r²SCAN on HSE06 geometries gives a fluorine substitutional in diamond (C) (charge +2, spin 1/2, about C3v symmetry, nucleus: C with 4 C at 1.53 to 1.57 Å, 2.31 Å from the atom with the most spin, mean of 6 alike) (remark: in a test radical the isotropic part was over 25% off the all-electron value) an isotropic ¹³C hyperfine coupling a of 15.6 MHz and an axial ¹³C hyperfine coupling b (A∥ = a + 2b) of 1.24 MHz.
HSE06 (partly with r²SCAN force constants) + T-matrix and Boltzmann transport gives an oxygen substitutional in Si (charge state -1, 1 unpaired electron, off-center O, resembling a vacancy-interstitial pair, phonon-carrier scattering neglected) (remark: the same calculation in r2SCAN missed its lab check on dopants that give free carriers; leaves out scattering by the defect's spin or reorientation; rough, as it's largely extrapolated to long waves; from a small supercell, whose images affect the defect strongly) a lattice thermal conductivity at 300 K (1e21 defects/cm³) of 22.9 W/(m K).
PBE0-D3(BJ)/SMD//B3LYP-D4 predicts that water-induced Hf–O bond scission in aqueous Hf(OH)<sub>2</sub>F-OHf(OH)<sub>3</sub> (a molecular model of HfO<sub>2</sub>) (hydrolysis in pure water, 3 additional explicit water molecules) (remark: this method missed its lab check; includes the metal's uptake of water; the metal may hold too few waters; forms with a further bridge, which can be much lower, were left out) has a Gibbs energy of the reactant complex relative to the separated reactants (25 °C) of -92.1 kJ/mol, a Gibbs energy of the transition state relative to the separated reactants (Hf-O breaks, 25 °C) of -41.1 kJ/mol and a Gibbs energy of the product complex relative to the separated reactants (25 °C) of -59.1 kJ/mol.
r2SCAN predicts that a hydrogen–oxygen defect pair (H<sub>i</sub>–O<sub>i</sub>) in β-Ga<sub>2</sub>O<sub>3</sub> (charge -1, C1 but nearly Cs symmetry, local vibrational mode: the 3rd highest of 5, a bend or wag of H across its bond to O) has a share of the mode's kinetic energy (on the defect's H) of 0.95 and a share of the mode's kinetic energy (on the defect's O) of 0.03.
HSE06 on r²SCAN geometries predicts that an O atom (bonded to 3 In and 1 Zn; 2.75 Å from the defect) at an O vacancy holding one H (charge -1; as H on metal; the missing O was bonded to 3 In and 1 Zn; nearest metals Zn at 1.8 Å, In at 1.8 Å, In at 2.2 Å, Zn at 2.9 Å and In at 3.2 Å) in a-In-Zn-O (cation ratio In:Zn = 2:1) (remark: such values missed their lab check; a learned potential made the glass; it may ionize in a larger cell; metals trap two of the electrons, and in HSE06 such forms are almost never as stable as charge +1) has a quadrupole coupling C_Q of ¹⁷O of -1.92 MHz.
HSE06 gives a boron–fluorine defect pair (B<sub>C</sub>–F<sub>C</sub>) in 4H-CSi in P6<sub>3</sub>mc (4H polytype, charge +1, spin 1/2, on the quasi-cubic site of C and the quasi-cubic site of C, about C1 symmetry, nucleus: B with 4 Si at 1.87 to 1.96 Å, part of the defect, 4.9 Å from the atom with the most spin) (remark: this charge is never the stable one; in a test radical the isotropic part was over 25% off the all-electron value) an isotropic ¹¹B hyperfine coupling a of -1.24 MHz and an axial ¹¹B hyperfine coupling b (A∥ = a + 2b) of 1.37 MHz.
ωB97X-D3(BJ) predicts that gaseous Sb(NMe2)⁺ (doublet, cation of: (dimethylamido)antimony) has a Sb-N distance of 1.919 Å.
r²SCAN+rVV10//rev-vdW-DF2 predicts that Ru(cymene)(tmm) adsorbed on Ru(0001) precovered with 5.0 H per nm² (1.59 nm² cell, cymene: p-cymene, tmm: trimethylenemethane) (remark: the same calculation in rev-vdW-DF2 missed its lab check on clean surfaces; the search may have missed a lower arrangement of the layer) has an adsorption energy (negative if bound) of -2.10 eV and a change in adsorption energy from the clean surface (positive if weaker) of 0.18 eV.
harmonic transition-state theory on r²SCAN+rVV10//rev-vdW-DF2 predicts that CNH(ads) → NH(ads) + C(ads) on mixed-terminated (Al/Co) CoAl(110) (remark: the same calculation in rev-vdW-DF2 missed its lab check on barriers; the slab's lower magnetic state isn't used) has a log10 of the forward rate constant in s⁻¹ (200 °C) of -0.2, a log10 of the forward rate constant in s⁻¹ (300 °C) of 1.9, a log10 of the forward rate constant in s⁻¹ (400 °C) of 3.4 and a log10 of the backward rate constant in s⁻¹ (300 °C, per site at unit coverages) of 0.7.
r²SCAN+rVV10 gives the reaction La(acac)2* + F* + Sn(acac)2(g) → La(acac)3* + SnF(acac)(g) at a top La atom (originally bonded to 9 F) on LaF3(0001) (1.33 nm² cell) (remark: not checked against measurements; a state may be metastable) a reaction energy of the ligand's uptake of 0.27 eV.
HSE06 ΔSCF on r²SCAN geometries predicts that an O atom (neighbours Ga at 1.85 Å (which has 4 O), Ga at 1.87 Å (4 O), Zn at 2.09 Å (3 O); 3.16 Å from the defect) at an O vacancy (charge 0; the missing O was bonded to 1 In, 1 Ga and 2 Zn; nearest metals Zn at 1.6 Å, Ga at 1.8 Å, Zn at 1.8 Å, In at 2.9 Å and Zn at 3.4 Å) in amorphous InGaZnO_x (In/Ga/Zn molar ratio 2/1/2) (remark: not checked against measurements; a learned potential made the glass) has a core-level O 1s binding-energy shift (relative to its element's mean in the defect-free film) of 0.11 eV.
LAK + Boltzmann transport with a constant mean free path predicts that Pu2C3-type C<sub>3</sub>La<sub>2</sub> (r2SCAN-relaxed structure) (remark: not checked against measurements) has a transverse orbital magnetoresistance Δρ/ρ (averaged over three axes, with field times mean free path at 100 T nm) of 3.1 %, a transverse orbital magnetoresistance Δρ/ρ (averaged over three axes, with field times mean free path at 1000 T nm) of 76 %, a longitudinal orbital magnetoresistance Δρ/ρ (averaged over three axes, with field times mean free path at 100 T nm) of 1.4 % and a longitudinal orbital magnetoresistance Δρ/ρ (averaged over three axes, with field times mean free path at 1000 T nm) of 19 %.
ωB97M-V//ωB97X-D3(BJ) predicts that the SiCl<sub>2</sub>(OH)⁻ + OH channel of dissociative attachment to SiCl<sub>2</sub>(OH)<sub>2</sub> in the gas phase (remark: not checked against measurements) has a thermochemical threshold energy at 0 K of 3.00 eV.
r²SCAN+rVV10 predicts that the etch step *MgBr + HBr(g) → *MgBr-Br + H (on 1 O) (HBr splitting its H-Br bond; once the site has reacted with 1 HBr) on bare MgO(100) (1.41 nm² cell) has a highest occupied level of the slab (before the step, relative to vacuum) of -6.17 eV and a lowest unoccupied level of the slab (before the step, relative to vacuum) of -2.29 eV.
r2SCAN gives bcc W(110) with an ordered adlayer of one H atom per primitive surface cell (primitive 2D unit cell of the surface) (remark: not checked against measurements; the layer's order was imposed; the layer has no moiré or disorder to scatter from) a fraction of electrons reflected into another band of 0.02.
RPBE//PBE0-D3(BJ) predicts that the gas-phase reaction AlClF2 → AlF2 + Cl (remark: not checked against measurements) has a reaction enthalpy at 298 K of 444.6 kJ/mol.